Calculated properties

## hexagonal Ca3SSe2(11-20) (P-6m2), t_film = 6.1 Å
PBE results
E_vac − E_VBM: 4.5 eV